Calculated properties

According to GGA-PBEsol, HfZrGeSnO8 [I-4] (remark: doubtful: the cell is unstable against strain in DFT) has a second-order elastic constant C$_{11}$ of 216.8 GPa, a second-order elastic constant C$_{12}$ of 345.4 GPa, a second-order elastic constant C$_{13}$ of 122.8 GPa, a second-order elastic constant C$_{33}$ of 316.9 GPa and a second-order elastic constant C$_{44}$ of 5.60 GPa.
According to GFN1-xTB (tight binding), a two-dimensional (2D) nanosheet of CuBr (remark: without LO-TO splitting) has a highest-frequency Γ mode without LO–TO splitting of 186 cm^-1.
According to rigid-ion Morse (force field), monoclinic ordered Zr$_{0.5}$Ti$_{0.5}$O$_{2}$ [No. 8] (ε_[010] = +1.6%, uniaxial) has a ΔE vs. the undeformed cell of 2.793 meV/atom and a uniaxial normal stress (compression negative) of 4.128 GPa.
According to r²SCAN, orthorhombic KScSn$_{2}$O$_{6}$ [No. 38] has a hole eff. mass (directional harmonic avg.) of 1.581 m0.